Simulation summary

crystal  space group  functional  result
Ac2SbH3  C2/m, monoclinic  DFT (r2SCAN)  number of 6d electrons per actinium atom in filled states 1.9; number of 5f electrons per actinium atom in filled states 0.4; band center ε_5f − E_VBM of occupied Ac states -2.22 eV; number of 5s electrons per antimony atom in filled states 1.5; band center ε_5s − E_VBM of occupied Sb states -8.05 eV; number of 5p electrons per antimony atom in filled states 3.7
SrAgSnTe3  P21/m, monoclinic  r²SCAN+rVV10  average Ag Bader charge 0.03 e; average Sr Bader charge 1.47 e; average Sn Bader charge 0.83 e; average Te Bader charge -0.77 e
C7H7IO2  P21, monoclinic  r²SCAN+rVV10  electron effective mass 4.70 m_0
LaCu4P3  P4/nmm, tetragonal  DFT (r2SCAN)  C_abs/V of a small sphere in water (400–700 nm) 9.9 μm²/μm³; C_abs/V of a small sphere in water (700–1350 nm) 2.8 μm²/μm³
anticotunnite Na2S  -  DFT (r2SCAN)  sulfur electric field gradient (V_zz) 0.63 ×10²¹ V/m²; EFG asymmetry parameter η at the S site 0.54; magnitude of e²qQ/h at the S site 1.06 MHz; highest zero-field quadrupole resonance frequency of the S nuclei 0.557 MHz
Ni2Mn3Ti(PO4)6  P1  r²SCAN+U  effective mass of electrons in the [1−10] direction 0.86 m_0; electron effective mass along an axis tilted 3 degrees from [110] 0.91 m_0
ScZr3Ru4  R-3m, rhombohedral  DFT (r2SCAN)  scandium electric field gradient (V_zz) 0.07 ×10²¹ V/m²; EFG asymmetry parameter η at the Sc site 0.00; magnitude of e²qQ/h at the Sc site 0.354 MHz; highest zero-field quadrupole resonance frequency of the Sc nuclei 0.076 MHz
C14H12N4O2S  P-1, triclinic  r²SCAN+rVV10  distance between nearest carbon atoms 1.37 Å; C–S nearest-neighbor distance 1.71 Å
NaLi2NpS4  I-4m2, tetragonal  DFT (r2SCAN)  atomic volume 19.9 Å³ per atom
Ta3VO8  Cm  r²SCAN+U  largest sphere-integrated spin magnetic moment 2.00 Bohr magnetons
V2PdPt9  P4/mmm, tetragonal  DFT (r2SCAN)  magnetic moment per atom 0.00 μ_B/atom
Sc3Ni4As4  Immm, orthorhombic  DFT (r2SCAN)  C44 78.2 GPa; C55 67.8 GPa; C66 84.7 GPa
CuFe5(PO4)6  R3, rhombohedral  r²SCAN+U  magnetization 0.082 T
TlV(SO4)2  P-3, trigonal  hybrid DFT (HSE06)  largest absolute integrated magnetization in any V atomic sphere 1.58 Bohr magnetons
NaTl3Cu4Te2O12  C2/m, monoclinic  r²SCAN+U  energy above the convex hull 0.0 meV atom⁻¹; D_calc 7.21 g/cm³; heat of formation with spin-orbit effects included -1.057 eV per atom
Cu4Au4Ge  I4/mmm  DFT (r2SCAN)  distance between nearest copper atoms 2.52 Å; distance between nearest gold atoms 2.72 Å; Au–Ge nearest-neighbor distance 2.74 Å
Tl2GeTeO6  R3, rhombohedral  r²SCAN+rVV10  energy separation between the two highest valence bands 1.83 eV
NaWO3  Pm-3m  r²SCAN+U  magnitude of e²qQ/h at the O site 1.95 MHz; highest zero-field quadrupole resonance frequency of the O nuclei 0.585 MHz
Hf2NiN  Cmcm, orthorhombic  DFT (r2SCAN)  PDOS(E_F) of hafnium 5d orbitals per eV per atom of Hf 0.65; PDOS(E_F) of nickel 3d orbitals per eV per atom of Ni 0.36; PDOS(E_F) of nitrogen 2p orbitals per eV per atom of N 0.12
La3CoSiS7  P63, hexagonal  hybrid DFT (HSE06)  calculated bandgap 1.60 eV
YbAu3  Pmmn, orthorhombic  DFT (r2SCAN)  interband imaginary permittivity ε″ at 3 eV 6.3; interband imaginary permittivity ε″ at 5 eV 5.8
Co2Mn3O8  Pmn21, orthorhombic  r²SCAN+U  effective mass of electrons along the crystallographic a axis 1.4 m_0; electron effective mass along c 2.1 m_0; m_e* along b 3.9 m_0
Y2TiPt4Al3  P-4m2, tetragonal  DFT (r2SCAN)  yttrium electric field gradient (V_zz) 4.91 ×10²¹ V/m²; EFG asymmetry parameter η at the Y site 0.39; titanium electric field gradient (V_zz) 0.36 ×10²¹ V/m²; EFG asymmetry parameter η at the Ti site 0.00; magnitude of e²qQ/h at the Ti site 2.14 MHz; highest zero-field quadrupole resonance frequency of the Ti nuclei 0.459 MHz
cubic perovskite AgZnF3  -  r²SCAN shifted to the HSE06 gap  refractive index extrapolated to infinite wavelength 1.63; ε_inf 2.65; index of refraction at 589 nm 1.65; Abbe number V_d 53; direct optical absorption onset E_onset at 1 μm⁻¹ 4.91 eV; calculated onset–gap separation (E_onset − E_gap) 1.09 eV
Y5Ge2B8  P4/mbm, tetragonal  DFT (r2SCAN)  average Y Bader charge 1.67 e; average Ge Bader charge -1.64 e; average B Bader charge -0.63 e
WMnP  Pnma, orthorhombic  DFT (r2SCAN)  C44 111 GPa; C55 113 GPa; C66 156 GPa
Cs2AgHg2Br8  C2/m  r²SCAN+rVV10  number of 5p electrons per cesium atom in filled states 6.0; E_F-referenced center of mass of the occupied Cs 5p partial DOS -7.40 eV; number of 4d electrons per silver atom in filled states 9.6; E_F-referenced center of mass of the occupied Ag 4d partial DOS -3.77 eV; number of 5d electrons per mercury atom in filled states 9.9; E_F-referenced center of mass of the occupied Hg 5d partial DOS -6.74 eV
C11H10N2O3  P-1, triclinic  r²SCAN+rVV10  number of 2p electrons per carbon atom in filled states 2.7; band center ε_2p − E_VBM of occupied C states -4.72 eV; number of 1s electrons per hydrogen atom in filled states 0.7; band center ε_1s − E_VBM of occupied H states -5.10 eV; number of 2p electrons per oxygen atom in filled states 4.4; band center ε_2p − E_VBM of occupied O states -3.34 eV
Hf2AgC  Cmcm, orthorhombic  DFT (r2SCAN)  ρλ figure of merit along the worst transport axis 34.2 ×10⁻¹⁶ Ω m²
Rh4AuIn5  P4/mmm  DFT (r2SCAN)  atomic volume 17.1 Å³ per atom
CaMn2PN  Cmcm  DFT (r2SCAN)  density of states effective mass for electrons 2.3 m_0; conduction band effective density of states N_c at 300 K 8.6e+19 cm⁻³; energy distance to the next-lowest conduction band with the same spin orientation 0.14 eV; effective hole mass 0.73 m_0; density-of-states mass m_d* for holes 2.0 m_0; effective density of states in the valence band at 300 K 6.9e+19 cm⁻³
TiAl2Si  I4/mmm, tetragonal  DFT (r2SCAN)  real permittivity ε′ at 633 nm 14; imaginary dielectric function ε_2(633 nm) 33